* BaTiO$_3$-based perovskite alloy with 1 Na on the Ba sublattice and 1 Ta on the Ti sublattice per 8 formula units, single SQS realization, lattice and atoms fully relaxed at zero pressure, Cm, axes a$_{pc}$ ≤ b$_{pc}$ ≤ c$_{pc}$: LDA (remark: not checked against measurements; includes local shifts around the defects) average Ti polar off-centering along a 0.078 angstrom, average Ti polar off-centering along b 0.078 angstrom, c component of the average Ti polar displacement 0.083 angstrom
* BaTiO$_3$ (perovskite, 8 f.u.) with W-for-Ti substitution (×1) and Ba vacancy (×1), lowest-energy config. found, stress = 0, SG R3m, pseudocubic a ≤ b ≤ c: r²SCAN+rVV10 (remark: not checked against measurements; includes local shifts around the defects) average Ti polar off-centering along a 0.106 angstrom, average Ti polar off-centering along b 0.106 angstrom, c component of the average Ti polar displacement 0.106 angstrom
* anatase cell of 16 TiO$_2$ units with 1 Be and 1 W occupying Ti positions, stress-free P1 structure, lowest-energy arrangement identified, parent anatase axes, a ≤ b: r²SCAN+rVV10 (remark: not checked against measurements; includes local shifts around the defects) average Ti polar off-centering along a 0.009 angstrom, average Ti polar off-centering along b 0.015 angstrom, c component of the average Ti polar displacement 0.011 angstrom
* rutile TiO$_2$ with 1 Ti replaced by Y and 1 by V in a supercell of 16 formula units, lowest-energy configuration found, relaxed to zero stress, space group P1, parent rutile axes with a ≤ b: r²SCAN+rVV10 (remark: not checked against measurements; the rutile cell can't hold a distortion that may lower it; undoped rutile TiO2 comes out much too soft; includes local shifts around the defects) average Ti polar off-centering along a 0.013 angstrom, average Ti polar off-centering along b 0.014 angstrom, c component of the average Ti polar displacement 0.023 angstrom
* SrTiO$_3$-based perovskite alloy with 1 Ca on the Sr sublattice and 1 Hf on the Ti sublattice per 8 formula units, P1, one SQS, σ$_{ij}$ = 0, pseudocubic frame with a ≤ b ≤ c: LDA (remark: not checked against measurements; the perovskite cell's tilts and polarity may come from its cation order; omits the quantum motion that keeps real SrTiO3 non-polar; includes local shifts around the defects) average Ti polar off-centering along a 0.042 angstrom, average Ti polar off-centering along b 0.061 angstrom, c component of the average Ti polar displacement 0.022 angstrom
* BaTiO$_3$-based perovskite alloy with 2 Bi on the Ba sublattice and 2 Sc on the Ti sublattice per 8 formula units, single SQS realization, lattice and atoms fully relaxed at zero pressure, Cm, axes a$_{pc}$ ≤ b$_{pc}$ ≤ c$_{pc}$: LDA (remark: not checked against measurements; includes local shifts around the defects) average Ti polar off-centering along a 0.041 angstrom, average Ti polar off-centering along b 0.041 angstrom, c component of the average Ti polar displacement 0.214 angstrom
* BaTiO$_3$-based perovskite alloy with 1 In on the Ti sublattice and 1 F on the O sublattice per 8 formula units, lowest-energy config. found, stress = 0, SG P1, pseudocubic a ≤ b ≤ c: r²SCAN+rVV10 (remark: not checked against measurements; includes local shifts around the defects) average Ti polar off-centering along a 0.095 angstrom, average Ti polar off-centering along b 0.120 angstrom, c component of the average Ti polar displacement 0.069 angstrom
* TiO$_2$ in the rutile structure with Sb on 1 of the Ti sites and N on 1 of the O sites in 16 formula units, lowest-total-energy arrangement found, relaxed lattice and positions, Fmm2, b ≥ a in ideal rutile axes: r²SCAN+rVV10 (remark: not checked against measurements; functionals disagree on whether it's polar; undoped rutile TiO2 comes out much too soft; includes local shifts around the defects) average Ti polar off-centering along a 0.014 angstrom, average Ti polar off-centering along b 0.014 angstrom, c component of the average Ti polar displacement 0.000 angstrom
* anatase TiO$_2$ co-doped with 1 Bi substituting for Ti and 1 interstitial H per 16 formula units, most stable configuration found, fully relaxed, Pm symmetry, ideal anatase axes, a ≤ b: LDA (remark: not checked against measurements; includes local shifts around the defects) average Ti polar off-centering along a 0.004 angstrom, average Ti polar off-centering along b 0.000 angstrom, c component of the average Ti polar displacement 0.020 angstrom, P$_{ionic}$ from formal oxidation states 4.4 μC/cm2
* Sc-doped rutile TiO$_2$ with 2 Sc replacing Ti and 1 O vacancy per 24 formula units, lowest-energy configuration found, relaxed to zero stress, space group P1, parent rutile axes with a ≤ b: LDA (remark: not checked against measurements; undoped rutile TiO2 comes out much too soft; includes local shifts around the defects) average Ti polar off-centering along a 0.001 angstrom, average Ti polar off-centering along b 0.007 angstrom, c component of the average Ti polar displacement 0.002 angstrom